Simulation summary

## Ca2Pd4SnGe3 in P-4m2, #115
DFT-r2SCAN results
field gradient Vzz (Ca): 0.76 ×10²¹ V/m²
field gradient's asymmetry (Ca): 0.34
quadrupole coupling size (Ca): 0.755 MHz
highest NQR line (Ca): 0.160 MHz
field gradient Vzz (Sn): -16.3 ×10²¹ V/m²
field gradient's asymmetry (Sn): 0.00

## Zr4RhBi2 in I4/mcm, #140
DFT-r2SCAN results
field gradient Vzz (Bi): 16.1 ×10²¹ V/m²
field gradient's asymmetry (Bi): 0.48
quadrupole coupling size (Bi): 165 MHz
highest NQR line (Bi): 26.9 MHz

## Bi2MnScO6 in C2/c, #15
r2SCAN+U results
field gradient Vzz (Bi): -45.4 ×10²¹ V/m²
field gradient's asymmetry (Bi): 0.42
quadrupole coupling size (Bi): 463 MHz
highest NQR line (Bi): 76.1 MHz
field gradient Vzz (Mn): -2.19 ×10²¹ V/m²
field gradient's asymmetry (Mn): 0.45

## Rb2Ca2(SO4)3 in P213
DFT-r2SCAN results
field gradient Vzz (S): 0.35 ×10²¹ V/m²
field gradient's asymmetry (S): 0.83
quadrupole coupling size (S): 0.586 MHz
highest NQR line (S): 0.325 MHz

## Na2MgGeSe4 in I-42m, #121
DFT-r2SCAN results
field gradient Vzz (Na): -0.46 ×10²¹ V/m²
field gradient's asymmetry (Na): 0.99
quadrupole coupling size (Na): 1.15 MHz
highest NQR line (Na): 0.660 MHz
field gradient Vzz (Mg): -0.98 ×10²¹ V/m²
field gradient's asymmetry (Mg): 0.00

## Sr6Fe(CN2)2N3 in P21212
DFT-r2SCAN results
field gradient Vzz (Fe): -15.9 ×10²¹ V/m²
field gradient's asymmetry (Fe): 0.10
field gradient Vzz (C): -3.81 ×10²¹ V/m²
field gradient's asymmetry (C): 0.05

## BaMnS3 in C2/c, #15
DFT-r2SCAN results
field gradient Vzz (Ba): 8.55 ×10²¹ V/m²
field gradient's asymmetry (Ba): 0.05
quadrupole coupling size (Ba): 48.8 MHz
highest NQR line (Ba): 24.4 MHz
field gradient Vzz (Mn): -1.35 ×10²¹ V/m²
field gradient's asymmetry (Mn): 0.68

## TlLaCl4 in Pnma, #62
r2SCAN+rVV10 results
field gradient Vzz (Tl): -4.14 ×10²¹ V/m²
field gradient's asymmetry (Tl): 0.59
field gradient Vzz (La): -3.42 ×10²¹ V/m²
field gradient's asymmetry (La): 0.49
quadrupole coupling size (La): 17.1 MHz
highest NQR line (La): 3.56 MHz

## LiBaCrF6 in P21/c
r2SCAN+U results
field gradient Vzz (Li): 0.095 ×10²¹ V/m²
field gradient's asymmetry (Li): 0.31
quadrupole coupling size (Li): 0.092 MHz
highest NQR line (Li): 0.047 MHz
field gradient Vzz (Ba): 8.87 ×10²¹ V/m²
field gradient's asymmetry (Ba): 0.83

## La2CuAu3Zn4 in P-4m2
DFT-r2SCAN results
field gradient Vzz (La): 3.64 ×10²¹ V/m²
field gradient's asymmetry (La): 0.13
quadrupole coupling size (La): 18.1 MHz
highest NQR line (La): 3.88 MHz
field gradient Vzz (Cu): 1.76 ×10²¹ V/m²
field gradient's asymmetry (Cu): 0.00

## Fe3In2S2 in R-3m, #166
DFT-r2SCAN results
field gradient Vzz (Fe): -3.53 ×10²¹ V/m²
field gradient's asymmetry (Fe): 0.34
field gradient Vzz (S): -1.65 ×10²¹ V/m²
field gradient's asymmetry (S): 0.00
quadrupole coupling size (S): 2.76 MHz
highest NQR line (S): 1.38 MHz

## Sr2Zn7Ga in P-4m2, #115
DFT-r2SCAN results
field gradient Vzz (Sr): 1.66 ×10²¹ V/m²
field gradient's asymmetry (Sr): 0.40
quadrupole coupling size (Sr): 12.3 MHz
highest NQR line (Sr): 2.02 MHz
field gradient Vzz (Ga): -3.59 ×10²¹ V/m²
field gradient's asymmetry (Ga): 0.00